Task: estimate the optB88-vdW//rev-vdW-DF2 result for the reaction Al(CH3)3* → Al(CH3)2* + CH3* on Al-terminated γ-TiAl(110) precovered with 8.8 CH3 per nm² (slab cell with a surface area of 1.37 nm²) (remark: the same calculation in rev-vdW-DF2 missed its lab check on clean surfaces' barriers; the layer has a lower arrangement that the search missed; the saddle has no imaginary mode on a rigid slab; the surface itself rearranges; the layer rearranges into a higher form than its reference, and a lower one may exist; the search may have missed a lower arrangement of the layer; may include a further rebuilding of the surface; the layer is metastable).
Answer: energy of the transition state relative to the gas-phase reactant 1.87 eV

Q: What does r²SCAN give for O-substituted Si₃Ge (P-4m2, 2.08% of Si atoms replaced, dopant density 7.5×10²⁰ cm⁻³) (ordered (non-random) alloy, ordered array of neutral dopants, site adjacent to 2 Si and 2 Ge atoms, undoped-host r2SCAN cell, site point group C2v) (remark: not checked against measurements)?
A: The mean nearest-neighbor distance of O is 2.390 Å, the shortest nearest-neighbor distance of O is 1.693 Å, the longest nearest-neighbor distance of O is 3.087 Å, the displacement of O from the lattice site is 1.07 Å, the mean nearest-neighbor distance of the replaced atom in the undoped host is 2.379 Å and the mean linear lattice strain if the cell were freed is -0.271 %.

Q: What does r2SCAN+rVV10//rev-vdW-DF2 give for Co(acac)3 adsorbed on Si-terminated CoSi2(111) precovered with 4.0 I per nm² (1.49 nm² cell, acac: acetylacetonate) (remark: the same calculation in rev-vdW-DF2 missed its lab check on clean surfaces)?
A: The adsorption energy (negative if bound) is -1.13 eV.

Q: What does PBEsol on r2SCAN geometries give for an extra Ru atom in amorphous ZrSiO4 (charge +4, Fermi level at mid-gap, mean over cells' lowest sites) (remark: not checked against measurements; a learned potential made the glass; this method may prefer other sites)?
A: The solution energy (against bulk Ru) is 5.02 eV and the solution energy (against a free Ru atom) is -2.75 eV.

Task: estimate the r2SCAN+rVV10 on r2SCAN geometries result for an extra Sc atom in organosilicate glass (SiCOH) with one methyl group to each Si (cell average, taking the minimum-energy configuration from each cell) (remark: not checked against measurements; the glass is a bond-switching model).
Answer: transition level above valence band (+2/+1) 1.62 eV and transition level above valence band (+1/0) 4.59 eV

Q: What does r²SCAN give for Cu on Ga's site in Ga3AlP4 (P-43m) (an ordered alloy)?
A: The distance from the Cu atom to its nearest neighbour, P (charge -1) is 2.30 Å, the displacement of the Cu atom from the lattice site (charge -1) is 0.00 Å, the distance from the Cu atom to its nearest neighbour, P (charge -2) is 2.28 Å and the displacement of the Cu atom from the lattice site (charge -2) is 0.01 Å.

Q: What does r²SCAN give for 1.4×10²¹ cm⁻³ Si-doped InAlP₂ (P-4m2 host, Al-site dopant fraction 12.5%) (ordered alloy, neutral dopants in a periodic supercell, undoped r2SCAN lattice parameters, without SOC) (remark: the same calculation in HSE06 missed its lab check)?
A: The computed change in the band gap (undoped host with as many electrons in jellium) is -0.021 eV.

Q: What does LAK with a full core hole on r2SCAN geometries give for an O atom (neighbours Ga at 1.91 Å (which has 4 O), Ga at 1.97 Å (5 O), In at 2.11 Å (5 O)) in amorphous indium-gallium oxide (1:1 In:Ga) (quenched structure 7, no defects, broadening of 1 eV, energy axis shifted so the ZnO peak matches experiment) (remark: not checked against measurements; a learned potential made the glass)?
A: The peak cross-section of the O K-edge absorption (1st of 4 peaks) is 1.21 Mb, the peak cross-section of the O K-edge absorption (2nd of 4 peaks) is 0.70 Mb, the peak cross-section of the O K-edge absorption (3rd of 4 peaks) is 0.74 Mb and the peak cross-section of the O K-edge absorption (4th of 4 peaks) is 0.42 Mb.

Q: What does PBEsol give for the band of the antisymmetric Mo-Cl stretch of Cl bonded to Mo (the higher in wavenumber of 2 such; one mode per cell) at the reacting site before the step O-MoCl4* + AlMe3 → O-MoMeCl3* + AlMe2Cl (earlier: MoCl5 binds at O-H and loses Cl as HCl) on OH-terminated α-cristobalite SiO₂(101) with 4.9 single Si-OH groups per nm² (1.6 nm² per periodic cell) (remark: not checked against measurements)?
A: The infrared intensity (per cell, field normal to the surface) is 0.2 km/mol.

Task: estimate the r2SCAN-D4/SMD//B3LYP-D4 with no outer waters and a literature proton hydration energy result for [Ta(HPO₄)(OH)₄(H₂O)]⁻ = [TaO(HPO₄)(OH)₃(H₂O)]²⁻ + H⁺ (aqueous) (ligand, in any protonation state: phosphate) (remark: the same calculation in ωB97M-V/SMD missed its lab check; the method's mean absolute error on like measurements is 4.0 log units).
Answer: pKa at 25 °C 7.0

Task: estimate the r2SCAN with semicore states result for a Ga atom (bonded to 5 O at 1.85 to 2.17 Å) in amorphous In-Ga-Zn oxide (In:Ga:Zn = 1:4:1) (defect-free, quenched sample 6) (remark: such values missed their lab check; a learned potential made the glass).
Answer: quadrupole coupling C_Q of ⁷¹Ga -32.7 MHz

Task: estimate the r²SCAN result for O vacancy with added F near the amorphous La₂O₃/amorphous SiO₂ interface (d_int = 2.4 Å (in a-La₂O₃, from interface #1)) (remark: one site in one model; a lower structure may be missing; not checked against measurements).
Answer: binding energy (positive if bound) relative to a free F atom (Fermi level at the VBM of amorphous La2O3) 4.62 eV and binding energy (positive if bound) relative to a free F atom (Fermi level at mid-gap of amorphous La2O3) 6.49 eV

Q: What does r²SCAN give for B on Ga's site next to Mg on Ga's site in zinc-blende GaAs (F-43m) (charge -1, Cs symmetry, local vibrational mode: the 2nd highest of 6)?
A: The harmonic wavenumber is 489 cm-1, the harmonic wavenumber (64-site cell, one k-point) is 496 cm-1 and the harmonic wavenumber (¹⁰B in place of ¹¹B at the defect's B) is 511 cm-1.

Task: estimate the r2SCAN with HSE06 band edges result for Rh replacing Hf (Rh_{Hf}) in HfZrO₄ (Cmmm) (remark: a charge may not be stable; a further charge may be stable; the carriers may be the host's own).
Answer: highest stable charge 3 e

Task: estimate the RPBE//r2SCAN+rVV10 result for the reaction Cd* + 2 F* + SiBr4(g) → Cd vacancy + CdFBr(g) + SiFBr3(g) at a top Cd atom (originally bonded to 7 F) on CdF2(111) (1.50 nm² cell) (remark: r2SCAN+rVV10 missed its lab check on which materials etch).
Answer: overall reaction energy per atom removed 0.94 eV

Q: What does B3LYP-D4/C-PCM give for the third transition state in the aqueous cleavage of the Si-O bond of SiF3-OAl(OH)2(H2O) (a cluster model of a silicate of Al) by HF (3 further explicit waters, etchant at 1 mol/L, associative path; at this point: Si-O forms)?
A: The Si-O distance (bond to the leaving group) is 1.746 Å, the magnitude of the imaginary frequency is 86 cm-1, the Si-O distance (forming bond) is 3.093 Å and the angle between the forming bond and the bond to the leaving group is 73 degrees.

Task: estimate the r2SCAN-D4/SMD//B3LYP-D4 result for wet-chemical scission of the tin silicate model compound SnF₃–OSi(OH)₃ at its Sn–O linkage by HF combined with H₃O⁺ in aqueous medium (3 additional explicit water molecules, 1 M pre-associated etchant, alternative to the lowest pathway found, incoming group binds to the metal first) (remark: this method missed its lab check; the metal has fewer neighbors than in many solids, so may react far more easily than its film; the metal may hold too few waters; ωB97M-V's barriers on metals are below measured ones; forms with a further bridge, which can be much lower, were left out).
Answer: Gibbs energy barrier at 25 °C (largest rise from the reactants or any minimum reached first) 35.9 kJ/mol

Task: estimate the r2SCAN+rVV10 result for the etch step (*Si)2SiF2 + Br(g) → (*Si)SiBrF2 + *Si• (Br• breaking the Si-Si back bond; once the site has reacted with 1 F2) on mono-F-terminated Si(111), one F per top-layer Si (1.15 nm² slab cell) (remark: not checked against measurements; an adsorbed atom starts beneath the surface; without the halogen atom's spin-orbit coupling).
Answer: adsorption energy before reaction (negative if bound) -0.17 eV

Q: What does HSE06 give for the Mg-F pair (Mg_{Ti}–F_{O}) in anatase (TiO₂) (charge 0, spin 1/2, about C2v symmetry, nucleus: O with 3 Ti at 1.92 to 2.00 Å, 2.7 Å from the atom with the most spin, mean of 4 alike) (remark: this charge is never the stable one)?
A: The net p spin on the atom (in its PAW sphere) is 0.032 electrons.

Task: estimate the r2SCAN on r2SCAN+rVV10 geometries result for the reaction Al-O + H2O → Al-OH + H-O of one molecule with one Al-O bond in amorphous phase of LaAlO₃ (reaction at Al in 4-fold O coordination, cleaving a representative 1.78 Å bond to O that is linked to 2 Al and 1 La at 114° and 122° to the cleaved bond) (remark: barely checked against measurements; a learned potential made the glass; probably about 0.2 eV too low, to judge by coupled cluster on molecules; the search is unsure in glasses with a metal).
Answer: transition-state energy (relative to the free gas and the empty glass) 1.35 eV

Q: What does r²SCAN give for F-43m AlAs containing 3.4×10²⁰ cm⁻³ of Mg_Al defects (1.56% of Al sites) (host at its undoped r2SCAN lattice constants, with an ordered array of neutral impurities) (remark: not checked against measurements)?
A: The mean linear lattice strain if the cell were freed is 0.082 %, the linear lattice strain per dopant density is 2.39 Å³ and the computed change in the band gap from the dopants' lattice strain alone is 0.004 eV.

Q: What does PBEsol ΔSCF on r2SCAN+rVV10 geometries give for a surface Hf atom (bonded to 6 O, and to O of the adsorbate; 0.9 Å below the adsorbate-free surface's top heavy atom; one of 2 alike) beside intact adsorbed CoCp(CO)2 on bare (1̄11) surface of monoclinic HfO₂ (coverage = 0.76/nm2) (remark: its lab check passed, but had no case like this; less sure, as electrons probably drifted into a level that the hole pulls down; less sure for a transition metal in a compound)?
A: The core-level Hf 4f7/2 binding-energy shift (relative to the substrate's own line) is 0.03 eV.

Q: What does B3LYP-D4/C-PCM give for the first transition state in the aqueous cleavage of the Ge-Ge bond of Ge(GeH3)3-GeH3 (a cluster model of germanium) by HF with H3O⁺ (3 further explicit waters, etchant at 1 mol/L, its parts already together, dissociative path; at this point: Ge-Ge breaks and 2 H transfers)?
A: The Ge-Ge distance (bond to the leaving group) is 2.713 Å and the magnitude of the imaginary frequency is 1080 cm-1.

Task: estimate the HSE06 on r2SCAN+rVV10 geometries result for layered hexagonal GaN co-doped with 8.33 cat% Li and 16.7 cat% Si, held flat (fully relaxed Ga₃₆Si₈Li₄N₄₈ supercell, one special quasi-random structure) (remark: not checked against measurements).
Answer: highest filled level relative to the wurtzite phase's (aligned at the anions) -0.03 eV and lowest empty level relative to the wurtzite phase's (aligned at the anions) -0.23 eV